Simulation summary

## bare wurtzite ZnO(10-10), surface O atom (bonded to H and 3 Zn; level with the adsorbate-free surface's top heavy atom) beside the adsorbed product of the step MeOH → OMe* + H* (MeOH dissociates at a bond to H), coverage 0.75 per nm²
r2SCAN+rVV10 results
remark: the product may have lower forms
internuclear distance of the oxygen-hydrogen bond: 0.97 Å
d_min(O–Zn): 2.01 Å
max. O-Zn bond distance: 2.10 Å

## Si0.5Ge0.5(100) with OH and H coadsorbed at the Si and Ge sites, respectively, of every dimer, on alternate sides of the row, surface O atom (bonded to H and Si, and to Al of the adsorbate; level with the adsorbate-free surface's top heavy atom) beside intact adsorbed AlCl3, coverage = 0.82/nm2
r2SCAN+rVV10 results
remark: one random arrangement of the alloy
internuclear distance of the oxygen-hydrogen bond: 0.97 Å
internuclear distance of the oxygen-silicon bond: 1.77 Å
O–Al bond length to the adsorbate: 1.85 Å

## Cu(111) (clean surface), O atom (bonded to H and P; one of 2 alike) of intact adsorbed BuPO3H2, coverage = 0.67/nm2
r2SCAN+rVV10 results
internuclear distance of the oxygen-hydrogen bond: 0.98 Å
internuclear distance of the oxygen-phosphorus bond: 1.58 Å
z coordinate relative to the highest non-hydrogen atom of the slab without adsorbate: 3.1 Å

## clean amorphous HfO2 surface, surface O atom (bonded to H and 2 Hf; 0.5 Å below the adsorbate-free surface's top heavy atom) beside reacted HBr (split into Br (on Hf) and H (on O)), coverage = 0.84/nm2
r2SCAN+rVV10 results
remark: one small patch, and a learned potential made the glass; other products may be lower
internuclear distance of the oxygen-hydrogen bond: 0.96 Å
d_min(O–Hf): 2.17 Å
max. O-Hf bond distance: 2.18 Å

## hydroxylated rutile SnO2(110) slab, 4.7 terminal OH and 4.7 μ-OH per nm², surface O atom (bonded to H and Sn, and to Ti of the adsorbate; 0.1 Å above the adsorbate-free surface's top heavy atom) beside the adsorbed product of the step O-H* + TiCl4 → O-TiCl3* + HCl, coverage = 0.78/nm2
r2SCAN+rVV10 results
remark: the product may have lower forms
internuclear distance of the oxygen-hydrogen bond: 0.97 Å
internuclear distance of the oxygen-tin bond: 2.05 Å
O–Ti bond length to the adsorbate: 2.21 Å

## OH-terminated α-Al2O3(0001) with terminal and bridging OH densities of 5.1 and 5.1 nm⁻², respectively, surface O atom (bonded to H and Al, and to Hf of the adsorbate; level with the adsorbate-free surface's top heavy atom; one of 2 alike) beside intact adsorbed HfCl4, coverage = 0.73/nm2
r2SCAN+rVV10 results
remark: a bond of the surface opens
internuclear distance of the oxygen-hydrogen bond: 0.97 Å
internuclear distance of the oxygen-aluminum bond: 1.78 Å
O–Hf bond length to the adsorbate: 2.29 Å

## amorphous InGaZnO4 with a surface OH density of 6.9 nm⁻², surface O atom (bonded to H and Ga, and to Hf of the adsorbate; 0.9 Å below the adsorbate-free surface's top heavy atom) beside intact adsorbed Hf(NEtMe)4, coverage = 0.43/nm2
r2SCAN+rVV10 results
remark: one small patch, and a learned potential made the glass; the surface is metastable, as it has a lower form; at best metastable, as a reacted form is lower
internuclear distance of the oxygen-hydrogen bond: 0.96 Å
internuclear distance of the oxygen-gallium bond: 1.98 Å
O–Hf bond length to the adsorbate: 2.19 Å

## bare (111) slab of bixbyite-phase Y2O3, O atom (bonded to H and C, and to Y of the surface) of intact adsorbed HCOOH, coverage = 0.52/nm2
r2SCAN+rVV10 results
remark: at best metastable, as a reacted form is lower
internuclear distance of the oxygen-hydrogen bond: 0.96 Å
internuclear distance of the oxygen-carbon bond: 1.53 Å
d(O–Y_surf): 2.42 Å
z coordinate relative to the highest non-hydrogen atom of the slab without adsorbate: 1.3 Å